Simulation summary

| formula | symmetry | case | functional | remark | result |
|---|---|---|---|---|---|
| the gas-phase abstraction SiH3CH3 + Br → SiH2CH3 + HBr | - | - | ωB97X-D3(BJ) | - | length of the reacting Si–H bond in the first reactant 1.49 Å; Mayer bond order of the first reactant's reacting silicon–hydrogen bond 0.95; atomic charge of Si in the first reactant from Hirshfeld population analysis 0.31 e |
| Os₂Al₃ | I4/mmm, No. 139 | random distribution of aluminum vacancies, concentration 10% on the aluminum sublattice, 6.0 per 100 sites overall | r2SCAN on PBEsol geometries | - | approximate Al share of the projected DOS at the Fermi level 3 %; approximate Os share of the projected DOS at the Fermi level 97 % |
| reaction CN* → C* + N* on Si-terminated hexagonal MoSi2(10-11) | - | - | harmonic transition-state theory on RPBE//rev-vdW-DF2 | a much lower path may exist | log₁₀(k_−1/s⁻¹), reverse step, per site with θ = 1 for each reacting adsorbate, T = 300 °C -3.3 |
| Pt(CO)* → Pt* + CO* on the Si-terminated PtSi(011) surface (b < a < c) | - | - | harmonic transition-state theory on rev-vdW-DF2 | this method missed its lab check on barriers | log10(k1/s⁻¹), forward step, T = 200 °C -3.3; log10(k1/s⁻¹), forward step, T = 300 °C -0.5; log10(k1/s⁻¹), forward step, T = 400 °C 1.4; log₁₀(k_−1/s⁻¹), reverse step, per site with θ = 1 for each reacting adsorbate, T = 300 °C 11.7 |
| the gas-phase reaction MoEt6 → MoHEt5 + C2H4 | - | - | transition-state theory on CCSD(T)//PBE0-D3(BJ) | not checked against measurements | log10 of the first-order rate coefficient at the high-pressure limit, in s⁻¹, at 200 °C 4.0; log10 of the first-order rate coefficient at the high-pressure limit, in s⁻¹, at 300 °C 5.7; log10 of the first-order rate coefficient at the high-pressure limit, in s⁻¹, at 400 °C 7.0 |
| bare amorphous InGaZnO4 | - | surface O atom (bonded to Ga, and to Ti of the adsorbate; 0.3 Å above the adsorbate-free surface's top heavy atom) beside reacted Ti(NMe2)4 (split into C6H18N3Ti (on O and Zn) and C2H6N (on Ga)), coverage 0.86 per nm² | PBEsol ΔSCF on r2SCAN+rVV10 geometries | its lab check passed, but had no case like this; one small patch, and a learned potential made the glass; other products may be lower | O 1s core-level binding energy (CLBE, from the surface's pre-adsorption vacuum level, aligned to one measured peak) 536.79 eV; O 1s CLS relative to the substrate component 0.71 eV |
| the gas-phase reaction Si(CH3)3(N(CH3)2) + cyclo[CH2SiH2CH2SiH2] → Si(CH3)3(CH2SiH2CH2SiH2N(CH3)2) | - | second reactant: a molecular model of a carbosilane ring of two Si; surface modeled: a low-k organosilicate | ωB97X-D3(BJ) | - | length of the reacting Si–N bond in the first reactant 1.74 Å; Mayer bond order of the first reactant's reacting silicon–nitrogen bond 1.07; atomic charge of Si in the first reactant from Hirshfeld population analysis 0.41 e; length of the reacting Si–C bond in the second reactant 1.89 Å; MBO of the reacting Si–C bond in reactant 2 1.03; Si Hirshfeld charge (reaction site, second reactant) 0.34 e |
| F on O's site in amorphous In-Ga-Zn oxide (In:Ga:Zn = 3:1:1) | - | Fermi level at the conduction band minimum, against ½F2 and ½O2 | r2SCAN meta-GGA | a learned potential made the glass; not checked against measurements; the sites that gave a value needn't be typical; some sites trap no further electrons; some of its traps are shallow in r2SCAN, and may ionise in a larger cell | SD of E_form over sites (charge state -1) 0.63 eV |
| transition state of the gas-phase ligand exchange Cu(Me-amd) + Si2H6 → CuH + CH3NC(CH3)N(CH3)SiH2SiH3 | - | singlet path; Me-amd: N,N'-dimethylacetamidinate | ωB97X-D3(BJ) | - | imaginary frequency magnitude 124 cm-1; copper–silicon interatomic distance (shorter additional reactant–reactant bond) 2.34 Å; MBO(Cu–Si) for the shorter additional inter-reactant bond 0.45; d(Cu–Si) of the longer extra bond linking the two reactants 2.46 Å; Cu-Si Mayer bond index for the longer of the additional bonds between the reactant fragments 0.32; length of the additional Cu-H bond between the two reactants 1.71 Å |
| VAl₁₀ | Fd-3m, No. 227 | - | optB88-vdW//rev-vdW-DF2 | not checked against measurements | harmonic-level free energy change on formation from the elements at 200 °C -0.105 eV atom⁻¹; harmonic-level free energy change on formation from the elements at 300 °C -0.103 eV atom⁻¹; harmonic-level free energy change on formation from the elements at 400 °C -0.100 eV atom⁻¹ |
| ZrO₂:Sr (Pca2₁, 3.12% cation-site substitution, 1.56% of O sites vacant for charge balance) | - | -2% biaxially strained (111) film, disorder represented by a single Zr₃₁SrO₆₃ SQS, concerted polarization flip via Pbcm as the oxygens pass between cations from one side of their plane to the other | HSE06 on r2SCAN+rVV10 geometries | - | computed bandgap (at the transition state) 4.9 eV |
| the gas-phase dissociation BMe2(NCO) → BMe(NCO) + CH3 | - | - | CCSD(T)//ωB97X-D3(BJ) | not checked against measurements | bond dissociation energy D_0 4.38 eV |
| wurtzite GaN:Sc with 25% cation substitution and Sc columns running along the c axis | - | Ga₃₆Sc₁₂N₄₈ periodic cell, no epitaxial constraint, relaxed lattice | r2SCAN+rVV10 | - | effective coordination number (ECN) of Ga 4.0; average bond length of Ga 1.953 Å; effective coordination number (ECN) of Sc 4.0; average bond length of Sc 2.078 Å; effective coordination number (ECN) of N 3.9; average bond length of N 1.977 Å |
| one oxygen atom introduced into the amorphous Ti₃₅Si₂₂N₄₃ structure | - | avg. over cells, w/o ZPE | r2SCAN meta-GGA | not checked against measurements; a site's energy may be too low, if the glass itself settled; a most stable site has a host atom moved to another place, and a lower one may have been missed; for H in metallic glasses such barriers are mostly above the measured ones; a learned potential made the glass | Ea for diffusion 2.15 eV |
| interstitially incorporated Na in amorphous Si₄O₅N₂ | - | defect charge +1, EF at mid-gap, mean over cells (lowest-energy site in each) | r2SCAN meta-GGA | not checked against measurements; a learned potential made the glass | insertion energy relative to bulk Na -1.45 eV; insertion energy relative to an isolated Na atom -2.53 eV |
| wurtzite GaN with 16.7% Ca and 16.7% Zr on the cation sublattice | - | fully relaxed, single Ga₃₂Ca₈Zr₈N₄₈ SQS | DFT (PBEsol) | the same calculation in HSE06 missed its lab check | computed bandgap (counting any defect levels) 1.3 eV |
| Ag + S⁺ dissociation channel of gas-phase AgS⁺ | - | - | ωB97M-V//ωB97X-D3(BJ) | not checked against measurements | ΔE of dissociation at 0 K 4.46 eV |
| Ti_Cu substitutional defect in amorphous Cu₅₀Ta₅₀ | - | averaged over sites | r2SCAN meta-GGA | this method missed its lab check; a learned potential made the glass; only 1 site gave a value; sites were chosen for an easy hop of the host's atom | difference in vacancy-mediated diffusion activation energy from Cu self-diffusion, taken as barrier difference less vacancy binding energy -0.37 eV |
| the reaction SiCl2N(CH3)2* → N(CH3)2* + SiCl2* on Si-terminated NiSi2(111) | - | - | harmonic transition-state theory on r2SCAN+rVV10//rev-vdW-DF2 | the same calculation in rev-vdW-DF2 missed its lab check on barriers | log10(k1/s⁻¹), forward step, T = 200 °C 6.3; log10(k1/s⁻¹), forward step, T = 300 °C 7.2; log10(k1/s⁻¹), forward step, T = 400 °C 7.8; log₁₀(k_−1/s⁻¹), reverse step, per site with θ = 1 for each reacting adsorbate, T = 300 °C 8.6 |
| bare (110) face of tungsten | - | reaction [C5H13O2Si]* + Ru(tmm)(CO)3 → [C5H13O2Si]Ru(tmm)(CO)2* + CO (Ru(tmm)(CO)3 = tricarbonyl(trimethylenemethane)ruthenium) at a full inhibitor layer of trimethoxy(propyl)silane (bound by Si(nPr)(OMe)3 → SiC5H13O2* + CH2O* + ½ H2; 2.0 per nm²), 1.48 nm² periodic slab model | r2SCAN+rVV10 | an unconfirmed saddle | Ru–O distance of the forming or breaking bond in the activated complex 2.83 Å; Ru–C distance of the forming or breaking bond in the activated complex 3.16 Å |
| reaction RuCl₂(CO)(g) + e⁻ → RuCl(CO)(g) + Cl⁻(g) | - | - | ωB97M-V//ωB97X-D3(BJ) | not checked against measurements; a ground state's spin is unsure | thermochemical threshold Eth(0 K) -0.18 eV |
| molybdenum | Im-3m, No. 229 | freestanding (110) thin film (t = 1.78 nm), 8-atomic-layer-thick film | PBEsol on rescaled r2SCAN geometries | not checked against measurements | energy per atom relative to the bulk crystal at 0 K 0.340 eV atom⁻¹; excess energy per unit nominal surface area at 0 K 3.15 J/m² |
| free-standing (111) slab of polar orthorhombic (Pca21) HfO₂ with 5 cation layers | - | polar axis along c, 4 O per surface replaced by 2 F each, per 45 Å² cell | one-shot HSE06 on r2SCAN+rVV10 orbitals and geometries | not checked against measurements; includes the effect of the field from its faces' net charge | slab excess energy over the bulk crystal and isolated HF and H₂O at 0 K, divided by the combined area of both faces -0.869 J/m²; relative energy (references: monoclinic P21/c bulk, free HF and free H₂O, 0 K) -171.7 meV per cation; formation energy of the F-substituted slab from the clean slab and HF with loss of H₂O, per O replaced by 2 F (negative if favourable) -1.560 eV |
| Al₆Re | Cmcm, No. 63 | - | DFT (PBEsol) | not checked against measurements | Schottky defect formation energy per formula unit, non-interacting defects 8.67 eV; antisite defect pair formation energy in the dilute limit, without binding energy 3.07 eV; E_f(V_Al + Al_i) at infinite separation 2.60 eV; E_f(V_Re + Re_i) at infinite separation 3.93 eV |